Calculated properties

We ran PET-OMat-S (machine-learned potential) on Y₄IrAg₃ (P4/mmm) and found that its volume is 23.1 Å^3/atom.

When Zr₂ZnIn (P4/mmm) is calculated with PET-MAD-S 1.6 (machine-learned potential), the volume is 20.1 Å^3/atom.

We ran PET-OMat-S (machine-learned potential) on Hf₂ZrScAl₆ (C2) and found that its volume is 18.6 Å^3/atom.

When BaCoSi₂ (Pmmn) is calculated with DFT-PBEsol, the volume is 19.6 Å^3/atom.

We ran MACE-MPA-0 (machine-learned potential) on CrCoIr₂ (P4/mmm) and found that its volume is 13.1 Å^3/atom.

When KTlSe₂ (I4/mcm) is calculated with DFT-r2SCAN, the volume is 29.6 Å^3/atom.

We ran DFT-PBEsol on AgSnSb (Pbca) and found that its volume is 24.5 Å^3/atom.

When Ti₃Pt₃Ge₂Si (Imm2) is calculated with DFT-PBEsol, the volume is 17.1 Å^3/atom.